Calculated properties

[r2SCAN meta-GGA] Y2Ir2Ga in Immm: crystal density = 10.44 g/cm³, energy relative to competing phases = -21 meV atom⁻¹, energy of cohesion = 6.01 eV/atom, electronic density of states at the Fermi level N(EF) = 0.50 per eV per atom
[r2SCAN meta-GGA] Cu: crystal density = 9.22 g/cm³, energy relative to competing phases = 0 meV atom⁻¹, energy of cohesion = 3.89 eV/atom, electronic density of states at the Fermi level N(EF) = 0.28 per eV per atom; vs measured: density 8960 kg/m³ (at STP), cohesive energy 3.5 eV per atom (0 K)
[r2SCAN+rVV10] SrGaGeH in P3m1: crystal density = 5.08 g/cm³, energy relative to competing phases = -51 meV atom⁻¹, energy of cohesion = 3.45 eV/atom
[r2SCAN+rVV10] orthorhombic B₂Ru: crystal density = 7.60 g/cm³, energy relative to competing phases = -15 meV atom⁻¹, energy of cohesion = 6.72 eV/atom, electronic density of states at the Fermi level N(EF) = 0.18 per eV per atom; vs measured: density 7.567 g/cm³ (X-ray)
[r2SCAN+rVV10] hexagonal B₂V: crystal density = 5.20 g/cm³, energy of cohesion = 6.61 eV/atom, electronic density of states at the Fermi level N(EF) = 0.392 per eV per atom; vs measured: density 5.1 g/cm³ (hexagonal, theoretical density), cohesive energy 438.2 kcal/mol (derived from formation enthalpy at 298 K)
[r2SCAN+rVV10] MgOs3B4 in Cmcm: crystal density = 12.68 g/cm³, energy of cohesion = 6.85 eV/atom, electronic density of states at the Fermi level N(EF) = 0.29 per eV per atom
[r2SCAN meta-GGA] ScZrAu2 in Pm: crystal density = 10.90 g/cm³, energy relative to competing phases = 12 meV atom⁻¹, energy of cohesion = 4.86 eV/atom, electronic density of states at the Fermi level N(EF) = 0.64 per eV per atom
[r2SCAN+rVV10] Sr2AuO2I in R-3m: crystal density = 6.02 g/cm³, energy relative to competing phases = 37 meV atom⁻¹, energy of cohesion = 4.57 eV/atom
[r2SCAN meta-GGA] OS₁₅Zn₁₆ in I4̄3m: crystal density = 4.22 g/cm³, energy relative to competing phases = 19 meV atom⁻¹, energy of cohesion = 3.21 eV/atom
[r2SCAN+rVV10] antiperovskite Ba₃OSn: crystal density = 5.65 g/cm³, energy relative to competing phases = -69 meV atom⁻¹, energy of cohesion = 4.27 eV/atom, electronic density of states at the Fermi level N(EF) = 0.02 per eV per atom
[r2SCAN+rVV10] CeOs2B2 in Fddd: crystal density = 12.17 g/cm³, energy relative to competing phases = -38 meV atom⁻¹, energy of cohesion = 7.33 eV/atom, electronic density of states at the Fermi level N(EF) = 0.87 per eV per atom
[HSE06 hybrid DFT] AuLu₈Na₇S₁₆ in C2/m, NM calculation: crystal density = 5.37 g/cm³